First-principles data

| Compound | Space group | Case | Theory | Remark | Result |
|---|---|---|---|---|---|
| a regular Hf-O bond near the interface of HfO2 on Si(001) | - | 1.7 Å into the amorphous HfO2 from interface 1, the upper (001) face of Si against HfO2, total charge 0, reaction: among the atoms of Hf-O + HF, a step that breaks Si-O, O-Hf, O-H and Hf-F and forms Si-F, O-H and O-Hf | HSE06 hybrid DFT | one path at one site in one model; not checked against measurements | reaction energy (negative = exothermic) 1.45 eV |
| a single Pb adatom on Nb(110) | - | - | transition-state theory on RPBE with r2SCAN+rVV10's prefactor | the same calculation in r2SCAN+rVV10 missed its lab check on barriers | adatom hop rate per path along the easy diffusion direction at 25 °C 2.6e+09 s⁻¹; adatom hop rate per path along the easy diffusion direction at 100 °C 8.3e+09 s⁻¹; adatom hop rate per path along the easy diffusion direction at 250 °C 3.1e+10 s⁻¹ |
| monoclinic HfO2 | #14 | Mg at the Hf position adjacent to the O vacancy, O site with 3 Hf ligands, mean bond length 2.08 Å, net spin moment 1 μB when the charge is +1 and 0 μB when it is 0 | DD-r2SCAN | one charge is never the lowest (negative U); the host also self-traps holes; from an extrapolated curve; such barriers missed their lab check, and real ones can be far lower | classical thermal barrier for hole capture from the 1D configuration-coordinate model, starting charge state 0 0.00 eV; nonradiative hole capture barrier in the Marcus approximation, charge state 0 before capture 0.01 eV |
| clean Ru(0001) | - | C atom (in C3H9Si; bonded to 3 H and Si) of the adsorbed product of the step SiMe3(NMe2) → SiMe3* + NMe2*, adsorption density 0.99 nm⁻² | PBEsol ΔSCF on r2SCAN+rVV10 geometries | not checked against measurements; the product may have lower forms | core-level C 1s binding-energy shift (relative to C bonded to 3 H and Si in gaseous SiMe3(NMe2), after adding the adsorbate-free surface's work function) -0.85 eV |
| beta-Si3N4 | - | O at an interstitial site adjacent to O at an interstitial site, N↑ − N↓ equivalent to 0 μB at q = -2 and 1 μB at q = -3, higher-lying local minimum at q = -2 | DD-r2SCAN | a lower electronic state was found; one charge is never the lowest (negative U); the pair isn't bound at some charges; from an extrapolated curve; such values missed their lab check | E(q = -3, Req of q = -2) − E(q = -3, Req of q = -3) 4.25 eV; Huang–Rhys factor in charge state -3, starting from the geometry of charge state -2 99 |
| a-GaZnO (Ga:Zn = 2:1) | - | O atom (bonded to 1 Ga and 2 Zn; 3.69 Å from the defect) at an O vacancy holding one H (charge +1; as H on metal; the missing O was bonded to 2 Ga and 1 Zn; nearest metals Ga at 1.6 Å, Zn at 1.9 Å, Ga at 2.1 Å, Zn at 3.4 Å and Zn at 3.7 Å) | r2SCAN meta-GGA | such values missed their lab check; a learned potential made the glass | NQCC C_Q for ¹⁷O 6.62 MHz; quadrupole asymmetry parameter η 0.58 |
| *RhO2 → *RhO + *O over Rh(100) | - | - | harmonic transition-state theory on r2SCAN+rVV10//rev-vdW-DF2 | the same calculation in rev-vdW-DF2 missed its lab check on barriers | decadic logarithm of the forward rate coefficient in s⁻¹ at 200 °C 7.8; decadic logarithm of the forward rate coefficient in s⁻¹ at 300 °C 8.8; decadic logarithm of the forward rate coefficient in s⁻¹ at 400 °C 9.5; lg(k_rev/s⁻¹) at 300 °C, site-normalised, unit coverages 9.1 |
| a regular Si atom (as a self-trapping site) near the interface of Si4O5N2 on Si(001) | - | 1.8 Å into the amorphous Si4O5N2 from interface 1, at a site bonded to 4 N, Fermi level at the VBM of Si | HSE06 hybrid DFT | one site in one model; not checked against measurements | formation energy from the neutral site as built, charge 0 0.00 eV |
| intermediate in the gas-phase ligand metathesis YCl3 + SiH2Cl2 → YHCl2 + SiHCl3 | - | total spin 0, having both the existing and the new bonds | ωB97X-D3(BJ) | - | ΔS(298 K, 1 bar) relative to separated reactants -166.6 J/(mol K); yttrium–chlorine interatomic distance for the additional bond joining the reactants 2.68 Å; Mayer bond order of the additional Y–Cl bond between the two reactants 0.45; yttrium–silicon interatomic distance for the additional bond joining the reactants 2.99 Å; Mayer bond order of the additional Y–Si bond between the two reactants 0.16; Σq_Hirshfeld (atoms of reactant 1) 0.02 e |
| F transport along the Σ7 symmetric tilt grain boundary of fcc Ir (boundary plane (321), tilt axis [-111]) | - | - | r2SCAN meta-GGA | this method missed its lab check | [-111] diffusion activation energy, migration plus any defect formation 1.87 eV; [1-45] diffusion activation energy, migration plus any defect formation 2.37 eV; activation energy in the easiest direction minus the bulk value -1.07 eV; activation energy of the triple product sδD_gb minus that of bulk diffusion (easiest direction) -2.72 eV |
| low-density a-InGaZnO4 model with ρ = 5.24 g·cm⁻³ | - | metal with a share of the trapped electrons at an O vacancy holding one H (charge -1; with two electrons trapped on metals) | HSE06 on r2SCAN geometries | such values missed their lab check, which had only other elements; a learned potential made the glass; some sites may ionize in a larger cell; some sites include a lasting rearrangement of the glass; most sites are probably less stable than at charge +1 | site-averaged magnitude of C_Q for ¹¹⁵In (28 sites with In in that position) 314 MHz; lower end of the range of ¹¹⁵In C_Q magnitudes at 28 indium sites 150 MHz; ¹¹⁵In nuclear quadrupole coupling constant C_Q (absolute value, maximum over 28 indium sites) 572 MHz; 1σ spread in the magnitude of C_Q(¹¹⁵In) across 28 In sites 98 MHz; mean abs(C_Q) of ¹¹⁵In bonded to 4 O (12 sites) 334 MHz |
| MoCl5 adsorbed on F-terminated Si(100)-(2×1) with one F per dimer atom | - | coverage 0.85 per nm², reacted: split into MoCl4 (on Si) and Cl (on Si), 1 Mo-Cl bond opened | HSE06-D3//r2SCAN+rVV10 | not checked against measurements; other products may be lower | reactive adsorption energy relative to the gas-phase molecule (negative = exothermic) -0.92 eV |